Compound	Symmetry	Case	Functional	Remark	Result
decomposition of *CCHCH2CCCHCHC to *CCH2CHC and *CCHCHC on CN-modified Ru(0001) (CN coverage 2.0 nm⁻²)	-	1.02 nm² cell	harmonic transition-state theory on RPBE//rev-vdW-DF2	close to its periodic image, so may depend on the cell's size	lg(k_fwd/s⁻¹) at 200 °C 4.2; lg(k_fwd/s⁻¹) at 300 °C 5.8; lg(k_fwd/s⁻¹) at 400 °C 6.9; log10 of the reverse rate constant in s⁻¹ at 300 °C, per site at unit coverages 0.8
c-silicon	-	interstitial Cr, in its lowest form at each charge	DD-r²SCAN	-	relaxation volume (charge state +1, electron reservoir at the VBM) 8.3 Å^3; relaxation volume in charge state +1 with the Fermi level at the conduction band minimum 5.6 Å^3; dΔE_f/dε for (001) in-plane biaxial strain (positive in tension), q = +1, εF = 0 at the VBM -65 meV/%; ∂E_form/∂ε for [110] uniaxial loading with free lateral relaxation, tensile strain positive, charge +1, Fermi energy at the VBM -30 meV/%
wurtzite GaN doped with 16.7% Sc on the cation sites	-	(0001) film at +1% biaxial strain, one quasi-random Ga40Sc8N48 cell	r²SCAN+rVV10	-	volume per cation 23.84 Å^3; c/a ratio 1.578; average internal parameter u 0.3839; average in-plane normal stress, (σ1 + σ2)/2, tension positive 3.6 GPa
low-density a-InGaZnO4 (ρ = 4.75 g/cm³)	-	O atom (bonded to 2 In and 1 Zn; 2.16 Å from the defect) at interstitial H (charge +1; as a hydroxyl; nearest metals Ga at 2.4 Å, In at 2.7 Å, Zn at 2.9 Å, In at 2.9 Å and Zn at 3.2 Å)	LAK on r²SCAN geometries	such values missed their lab check; a learned potential made the glass	¹⁷O C_Q -3.19 MHz
reaction Ti(N(CH3)2)2Cl2(g) + 13 AlH(CH3)2(g) → Al3Ti(s) + 2 Al(N(CH3)2)(CH3)2(g) + 6 Al(CH3)3(g) + 2 Al(CH3)2Cl(g) + 13/2 H2(g)	-	-	r²SCAN+rVV10//rev-vdW-DF2	this method missed its lab check, putting depositions too far uphill	reaction energy without zero-point or thermal corrections -7.57 eV; ΔrG at 200 °C, pi = 1 bar for every gas -7.36 eV; ΔrG at 300 °C, pi = 1 bar for every gas -7.38 eV; ΔrG at 400 °C, pi = 1 bar for every gas -7.39 eV
AlH2(CH3) adsorbed on the Al/Co-terminated CoAl(110) surface	-	-	rev-vdW-DF2	this method missed its lab check on binding energies	adsorption Gibbs free energy ΔG_ads(T, p) at T = 200 °C and p = 10 Pa, harmonic approximation -2.49 eV; adsorption Gibbs free energy ΔG_ads(T, p) at T = 300 °C and p = 10 Pa, harmonic approximation -2.25 eV; adsorption Gibbs free energy ΔG_ads(T, p) at T = 400 °C and p = 10 Pa, harmonic approximation -2.01 eV
gas-phase dissociative ionization e⁻ + Sn(NHMe)(NEtMe) → Sn(NEtMe) + NHMe⁺ (rearranged) + 2 e⁻	-	-	r²SCAN-D4//ωB97X-D3(BJ)	not checked against measurements	thermochemical threshold at 0 K 8.91 eV
Zr9Pt11	#87	r2SCAN structure	r²SCAN + spin-orbit coupling + Boltzmann transport with a constant relaxation time	the same calculation in r2SCAN missed its lab check on Hall coefficients for a constant mean free path; the mean Hall coefficient's sign depends on the scattering that is assumed	ordinary low-field Hall coefficient RH for B ∥ a at 295 K (negative for electrons) -2.46 ×10⁻¹⁰ m³/C; initial slope dρ_H/dB of the ordinary Hall resistivity at 295 K for B ∥ c (negative if electron-like) -1.43 ×10⁻¹⁰ m³/C; direction-averaged ordinary low-field Hall coefficient RH at 295 K (negative for electrons) -2.12 ×10⁻¹⁰ m³/C
the aqueous equilibrium [CoF(H2O)5]²⁺ + F⁻ ⇌ [CoF2(H2O)4]⁺ + H2O	-	-	PBE0-D3(BJ)/SMD//B3LYP-D4 with no outer waters	the same calculation in ωB97M-V/SMD missed its lab check; the method's mean absolute error on like measurements is 8.8 log units	log10 K_assoc at T = 25 °C 19.0
α-cristobalite SiO2(101) with 4.9 Q3 silanols (single Si-OH) per nm²	-	reaction O-H* + Mo(NtBu)2(NMe2)2 → O-Mo(NtBu)(NHtBu)(NMe2)2* (addition across a double bond), 1.63 nm² cell	rev-vdW-DF2//r²SCAN+rVV10	not checked against measurements	pre-reaction adsorption energy, negative when bound -1.05 eV; energy of the product relative to the separated reactants -1.20 eV; reaction energy for the lowest-energy site found, from separated reactants to product -1.33 eV
oxygen vacancy in amorphous In–Ga–Zn–O (In:Ga:Zn = 1:4:1)	-	174-atom sample no. 3	HSE06 (relaxed in HSE06)	a learned potential made the glass; not checked against measurements; the RPA puts such levels lower in energy	thermodynamic (+2/0) level measured downwards from the conduction band minimum, with the site optimized separately for each charge state 0.18 eV
interstitial Mo in organosilicate glass (SiCOH) with a CH3/Si ratio of 2/3	-	Fermi level at mid-gap	DFT (r2SCAN)	not checked against measurements; the glass is a bond-switching model; a higher charge may be more stable	energetically favoured charge state 1 e